formula & space group & case & functional & remark & result \\
\hline
Ca$_2$IrPd$_3$Sn$_4$ & P$\bar{4}$m2 & $\mathrm{Bi_{Sn}}$ defect (site 1 of 3), 1 out of 16 & optPBE-vdW & doubtful: it includes the strain energy of another functional's geometry & substitutional energy 0.46 eV \\
Ga$_2$In$_6$Se$_7$Te & - & $\mathrm{Cd_{In}}$ defect (site 3 of 6) in a sheet, 1 out of 12 & r2SCAN meta-GGA & - & a-axis lattice constant 4.030 Å; unit cell dimension b 13.97 Å; thickness between the outermost atoms 5.415 Å; doped-site bond distance d$_{avg}$, averaged over the 4 nearest neighbours 2.727 Å; areal strain based on area per atom 1.076 % \\
CaO$_4$W & C2/c & - & DD-r2SCANH & - & computed largest spacing between adjacent energy levels near the Fermi level 6.703 eV; computed energy separation between the highest filled and lowest empty states 6.703 eV \\
Cu$_5$Sc$_6$Zn & Cmmm & - & DFT (PBEsol) & - & frequency of the lowest Γ-point optical mode (negative values denote imaginary frequencies) 51.90 cm-1 \\
Bi$_2$O$_{12}$S$_3$ & C2/c & $\mathrm{Ge_{Bi}}$ defect, 1 out of 4 & BEEF-vdW & doubtful: differences from other cells or methods may come from unequal k-meshes, smearings or other settings & maximum site-projected spin moment 0.350 μ_B \\
Al$_4$Ga$_3$P$_3$Sb$_4$ & Cm & $\mathrm{V_{Ga}}^{0}$ defect (next to 2 P and 2 Sb), cell size N$_{atoms}$ = 42 & DFT (PBEsol) & - & avg. 1NN radial relaxation around the defect (+ outward, − inward) -0.260 Å; maximum host-atom displacement 0.662 Å \\
CaCuGa$_2$Pt & I$\bar{4}$m2 & - & PET-OMAD-S (machine-learned potential) & - & elastic tensor component C$_{44}$ 23.28 GPa; polycrystalline Poisson's ratio ν (Hill average) 0.394; speed of sound (longitudinal, polycrystalline) 3.611 km/s; isotropic aggregate V$_S$ 1.511 km/s; elastic Debye temperature θ$_D$ 194.8 K \\
Ca$_3$CrN$_3$ & Cmcm & (001) surface plane, film 12.5 angstroms in thickness & DFT-LDA & - & E$_{vac}$ − E$_F$ 2.33 eV \\